4H-carborundum, Zn on the Si site (Zn_Si), at the 2b Wyckoff position, CN = 4 (C), d_avg = 1.89 Å, growth conditions most favourable for incorporation, Δμ(Zn) = 0 eV, Δμ(Si) = -0.59 eV, zero = pure element / r²SCAN with HSE06 band edges (remark: the defect may not keep this charge in a larger cell; not checked against measurements) / formation energy (charge +1, Fermi level at VBM): 4.01 eV
hexagonal La2O3 (P-3m1), Er on La's site, with chemical potentials relative to the elements of 0 eV for Er and 0 eV for La / r²SCAN with HSE06 band edges (remark: the guest's 4f shell is frozen; not checked against measurements) / formation energy (charge +2, Fermi level at VBM): -1.65 eV / formation energy (charge 0, Fermi level at VBM): 0.03 eV / formation energy (charge -1, Fermi level at VBM): 4.90 eV / defect formation energy E^f for a mid-gap Fermi level: 0.03 eV
tetragonal PbTiO3 (P4mm), interstitial Cl, with chemical potentials relative to the elements of 0 eV for Cl / r²SCAN with HSE06 band edges (remark: a lower state may be missing; the guest may have taken a host atom's site; not checked against measurements) / formation energy (charge +1, Fermi level at VBM): 1.76 eV / formation energy (charge -1, Fermi level at VBM): 3.82 eV / defect formation energy E^f for a mid-gap Fermi level: 2.29 eV
B4C (tetraboron carbide) (Cm), Ge on the C site (Ge_C), site 2a, first shell 6 × B at 1.74 Å on average, in the dopant's best-case growth limit, with Ge at 0 eV and C at -0.55 eV versus their elemental reference phases / r²SCAN with HSE06 band edges (remark: the defect may not keep this charge in a larger cell; not checked against measurements) / formation energy (charge +1, Fermi level at VBM): 2.35 eV / formation energy (charge -1, Fermi level at VBM): 6.21 eV
HfO2 (P42/nmc), N on O's site, in the growth that favours it most, with chemical potentials relative to the elements of -1.03 eV for N and -3.99 eV for O / r²SCAN with HSE06 band edges (remark: an unsure finite-size correction; not checked against measurements) / formation energy (charge +5, Fermi level at VBM): -7.55 eV
α-aluminum trifluoride, O interstitial (O_i), growth conditions chosen to minimise the dopant's formation energy, O chemical potential -1.1 eV referenced to the element / r²SCAN with HSE06 band edges (remark: a lower state may be missing; an unsure finite-size correction; not checked against measurements) / formation energy (charge +2, Fermi level at VBM): 2.31 eV
ZrSiO4 (I41/amd), interstitial Li, in the growth that favours it most, with chemical potentials relative to the elements of -1.23 eV for Li / r²SCAN with HSE06 band edges + a polaron self-interaction correction (remark: a lower state may be missing; not checked against measurements) / formation energy (charge 0, Fermi level at VBM): 1.95 eV
elemental silicon-I, substitutional Sn atom (Sn_Si), growth conditions chosen to minimise the dopant's formation energy, chemical potentials of 0 eV (Sn) and 0 eV (Si) referenced to the elements / r²SCAN with HSE06 band edges (remark: not checked against measurements) / formation energy (charge 0, Fermi level at VBM): 0.66 eV / defect formation energy E^f for a mid-gap Fermi level: 0.66 eV
ferroelectric lithium metaniobate (R3c), C on the O site (C_O), growth conditions chosen to minimise the dopant's formation energy, chemical potentials of 0 eV (C) and -3.56 eV (O) referenced to the elements / r²SCAN with HSE06 band edges (remark: not checked against measurements) / formation energy (charge +4, Fermi level at VBM): -9.45 eV / formation energy (charge +3, Fermi level at VBM): -5.69 eV / formation energy (charge +2, Fermi level at VBM): -2.49 eV / formation energy (charge +1, Fermi level at VBM): 1.05 eV / formation energy (charge 0, Fermi level at VBM): 4.37 eV / formation energy (charge -1, Fermi level at VBM): 7.79 eV
C (carbon) (Fd-3m), substitutional Ni atom (Ni_C), growth conditions chosen to minimise the dopant's formation energy, chemical potentials of 0 eV (Ni) and 0.12 eV (C) referenced to the elements / r²SCAN with HSE06 band edges (remark: an unsure finite-size correction; not checked against measurements) / formation energy (charge +2, Fermi level at VBM): 5.50 eV
1T-hafnium(IV) sulfide (P-3m1), Ta on the Hf site (Ta_Hf), growth conditions chosen to minimise the dopant's formation energy, chemical potentials of -2.12 eV (Ta) and -3.91 eV (Hf) referenced to the elements / r²SCAN+rVV10 with HSE06 band edges + a polaron self-interaction correction (remark: not checked against measurements) / formation energy (charge 0, Fermi level at VBM): 0.59 eV
cubic boron nitride, O interstitial (O_i), growth conditions chosen to minimise the dopant's formation energy, O chemical potential -3.17 eV referenced to the element / r²SCAN with HSE06 band edges (remark: a lower state may be missing; not checked against measurements) / formation energy (charge +1, Fermi level at VBM): 8.12 eV / formation energy (charge 0, Fermi level at VBM): 9.73 eV / formation energy (charge -2, Fermi level at VBM): 20.98 eV / defect formation energy E^f for a mid-gap Fermi level: 9.73 eV
cubic Sc2O3 (Ia-3), Si on Sc's site, on the 24d site with 6 O neighbours at a mean 2.12 Å, in the growth that favours it most, with chemical potentials relative to the elements of 0 eV for Si and -2.7 eV for Sc / r²SCAN with HSE06 band edges (remark: not checked against measurements) / formation energy (charge +1, Fermi level at VBM): -2.26 eV / formation energy (charge -1, Fermi level at VBM): 7.63 eV / defect formation energy E^f for a mid-gap Fermi level: 0.59 eV
Zn2SnO4 (dizinc stannate) (P4_122), Sb on the Sn site (Sb_Sn), growth conditions chosen to minimise the dopant's formation energy, chemical potentials of -0.35 eV (Sb) and -1.36 eV (Sn) referenced to the elements / r²SCAN with HSE06 band edges + a hydrogenic model with r²SCAN's band mass (remark: not checked against measurements) / formation energy (charge 0, Fermi level at VBM): 0.47 eV
2H-tungsten(IV) sulfide (P6_3/mmc), Li on the W site (Li_W), growth conditions chosen to minimise the dopant's formation energy, chemical potentials of -2.27 eV (Li) and -2.74 eV (W) referenced to the elements / r²SCAN+rVV10 with HSE06 band edges (remark: an unsure finite-size correction; not checked against measurements) / formation energy (charge -3, Fermi level at VBM): 6.45 eV
alpha-germanium(II) telluride (R3m), O interstitial (O_i), growth conditions chosen to minimise the dopant's formation energy, O chemical potential -2.81 eV referenced to the element / r²SCAN+rVV10 with HSE06 band edges (remark: a lower state may be missing; not checked against measurements) / formation energy (charge 0, Fermi level at VBM): 2.08 eV / formation energy (charge -2, Fermi level at VBM): 2.26 eV / defect formation energy E^f for a mid-gap Fermi level: 1.54 eV
monoclinic gallia, Si on the O site (Si_O), 4i Wyckoff site, 3 Ga neighbours, mean distance 1.87 Å, most favourable growth conditions, Δμ_Si = -2.33 eV and Δμ_O = -3.37 eV relative to the elemental phases / r²SCAN with HSE06 band edges (remark: a lower state may be missing; not checked against measurements) / formation energy (charge +2, Fermi level at VBM): -0.37 eV / formation energy (charge +1, Fermi level at VBM): 3.46 eV / formation energy (charge 0, Fermi level at VBM): 6.23 eV
YAl3N4 (Cm), As on the N site (As_N), ordered alloy, Wyckoff position 2a, neighbors: 4 Al, mean distance 2.02 Å, optimal growth conditions for incorporation on this site, element-referenced chemical potentials As: -0.75 eV, N: -1.03 eV / r²SCAN with HSE06 band edges (remark: a lower state may be missing; the host itself is unstable; the chemical potentials are unsure; not checked against measurements) / formation energy (charge +2, Fermi level at VBM): -0.68 eV / formation energy (charge +1, Fermi level at VBM): 0.11 eV / formation energy (charge 0, Fermi level at VBM): 1.04 eV / formation energy (charge -1, Fermi level at VBM): 5.25 eV / defect formation energy E^f for a mid-gap Fermi level: 1.04 eV
anatase titanium(IV) oxide, Er on the Ti site (Er_Ti), growth conditions chosen to minimise the dopant's formation energy, chemical potentials of -8.29 eV (Er) and -7.8 eV (Ti) referenced to the elements / r²SCAN with HSE06 band edges (remark: the guest's 4f shell is frozen; not checked against measurements) / formation energy (charge -1, Fermi level at VBM): 3.79 eV / defect formation energy E^f for a mid-gap Fermi level: 1.97 eV
zincblende GeSi, Re on the Si site (Re_Si), growth conditions chosen to minimise the dopant's formation energy, chemical potentials of -1.16 eV (Re) and 0 eV (Si) referenced to the elements / r²SCAN with HSE06 band edges (remark: not checked against measurements) / formation energy (charge +1, Fermi level at VBM): 4.32 eV / formation energy (charge 0, Fermi level at VBM): 4.44 eV / formation energy (charge -1, Fermi level at VBM): 4.85 eV / formation energy (charge -2, Fermi level at VBM): 6.31 eV / defect formation energy E^f for a mid-gap Fermi level: 4.30 eV
In3AlAs4 (P-43m), N on the As site (N_As), atomically ordered alloy, growth limit most favourable to defect formation, nitrogen and arsenic chemical potentials of -2.13 and 0 eV, respectively, measured from the elements / r²SCAN+rVV10 with HSE06 band edges (remark: not checked against measurements) / formation energy (charge 0, Fermi level at VBM): 3.19 eV / defect formation energy E^f for a mid-gap Fermi level: 3.19 eV
zincblende gallium(III) antimonide, B on the Ga site (B_Ga), growth conditions chosen to minimise the dopant's formation energy, chemical potentials of 0 eV (B) and -0.42 eV (Ga) referenced to the elements / r²SCAN+rVV10 with HSE06 band edges (remark: an unsure finite-size correction; not checked against measurements) / formation energy (charge 0, Fermi level at VBM): 1.40 eV / defect formation energy E^f for a mid-gap Fermi level: 1.40 eV
beta-moly disilicide (P6_222), F on the Si site (F_Si), growth conditions chosen to minimise the dopant's formation energy, chemical potentials of -4.11 eV (F) and -0.49 eV (Si) referenced to the elements / r²SCAN with HSE06 band edges + a hydrogenic model with r²SCAN's band mass (remark: an unsure finite-size correction; not checked against measurements) / formation energy (charge -1, Fermi level at VBM): 4.02 eV / formation energy (charge -2, Fermi level at VBM): 4.03 eV
zincblende indium monoarsenide, Li on the In site (Li_In), growth conditions chosen to minimise the dopant's formation energy, chemical potentials of -1.14 eV (Li) and -0.72 eV (In) referenced to the elements / r²SCAN+rVV10 with HSE06 band edges (remark: not checked against measurements) / formation energy (charge -2, Fermi level at VBM): 2.19 eV / defect formation energy E^f for a mid-gap Fermi level: 1.76 eV